DFT results

At the DD-PBE0 on HSE06 geometries level, a hafnium–magnesium defect pair (HfAl–MgAl) in sapphire (Al2O3) (charge -1, spin 1/2, about C3 symmetry, nucleus: O with 2 Al at 1.82 Å, 1 Mg at 2.13 Å and 1 Hf at 2.14 Å, 2.14 Å from the atom with the most spin, mean of 3 alike) shows an isotropic hyperfine parameter a for ¹⁷O of -8.17 MHz, an anisotropic ¹⁷O hyperfine coupling constant b (A∥ = a + 2b) of -2.68 MHz, a ¹⁷O quadrupole coupling constant of -2.89 MHz and a site spin magnetisation (Voronoi-cell integration) of 0.029 electrons.
According to PBEsol on HSE06 geometries, La on Hf's site in HfO2 (Pca21) (charge +1, spin 1, about C1 symmetry, nucleus: O with 1 O at 2.08 Å and 4 Hf at 2.20 to 2.30 Å, 6.36 Å from the atom with the most spin) (remark: a lower, rearranged state exists; the defect's images may have set the spin's place; the electron may be partly the host's own) has an isotropic hyperfine parameter a for ¹⁷O of -22.6 MHz, an anisotropic ¹⁷O hyperfine coupling constant b (A∥ = a + 2b) of -27.0 MHz, a ¹⁷O quadrupole coupling constant of -4.97 MHz and a site spin magnetisation (Voronoi-cell integration) of 0.340 electrons.
At the r²SCAN on HSE06 geometries level, a nitrogen–silicon defect pair (NO–SiLa) in hexagonal La2O3 (P-3m1) (charge -1, spin 1/2, on the O site with 4 La at a mean 2.39 Å, about C1 symmetry, nucleus: O with 4 La at 2.32 to 2.42 Å, 4.61 Å from the atom with the most spin) (remark: this charge is never the stable one; the cell is far too small for this state; in a test radical the isotropic part was over 25% off the all-electron value) shows an isotropic hyperfine parameter a for ¹⁷O of -4.47 MHz and an anisotropic ¹⁷O hyperfine coupling constant b (A∥ = a + 2b) of -4.13 MHz.
At the r²SCAN on HSE06 geometries level, a germanium–vacancy defect pair (GeY–VO) in cubic Y2O3 (charge 0, spin 1/2, on the Y site with 6 O at a mean 2.28 Å, about C1 symmetry, nucleus: O with 1 Ge at 1.92 Å and 3 Y at 2.32 to 2.43 Å, 1.92 Å from the atom with the most spin) (remark: this charge is never the stable one; in a test radical the isotropic part was over 25% off the all-electron value) shows an isotropic hyperfine parameter a for ¹⁷O of -14.7 MHz and an anisotropic ¹⁷O hyperfine coupling constant b (A∥ = a + 2b) of -7.89 MHz.